According to hybrid DFT (HSE06), monoclinic Ta$_{5}$Co (P2/m) has a net moment of 0.1 μB per atom. According to AM05+SOC, D022 VPd3 (I4/mmm) (+2% biaxial strain in the (001) plane) has a net moment of 0.1 μB per atom. At the PBEsol+SOC level, monoclinic Li$_{2}$CrInO$_{4}$ (C2/m) shows a net moment of 0.0 μB per atom. According to DFT (LDA), triclinic InFeF$_{6}$ (P-1) (ε_[11-20] = -1.5%, uniaxial) has a net moment of 0.0 μB per atom. At the PBEsol+SOC level, hcp Co shows a net moment of 1.6 μB per atom. In the lab, it shows a saturation moment per atom of 1.7 μB (bulk). According to hybrid DFT (HSE06), hexagonal VS$_{2}$ (P6$_{3}$mc) has a net moment of 0.3 μB per atom. At the DFT-PBEsol level, cubic ErPdBi (F-43m) shows a net moment of 0.9 μB per atom. At the r2SCAN-L level, rhombohedral SrVF$_{6}$ (R-3m) shows a net moment of 0.1 μB per atom. At the DFT (LDA) level, TiAu2 (I4/mmm) (+2.4% biaxial strain in the (100) plane, other dimensions held) shows a net moment of 0.1 μB per atom. According to DFT (r2SCAN), monoclinic GdVO$_{4}$ (P2/c) (fixed GdTaO$_{4}$ cell) has a net moment of 1.2 μB per atom. At the DFT (r2SCAN) level, cubic VCoSb (F-43m) (external pressure of 2.5 GPa) (remark: doubtful) shows a net moment of 0.3 μB per atom. Measurements on VCoSb (C1b, F-43m) at ambient pressure find a saturation moment per atom of 0.06 μB (annealed at 850 C, weak itinerant ferromagnet, static magnetization). According to hybrid DFT (HSE06), tetragonal Co$_{2}$Pt$_{8}$ZnCd (I4/mmm) (external pressure of 5 GPa) has a net moment of 0.5 μB per atom. At the r2SCAN+rVV10 level, Mg2Co3Ga (R-3m) (-2% biaxial strain in the (0001) plane) shows a net moment of 0.7 μB per atom.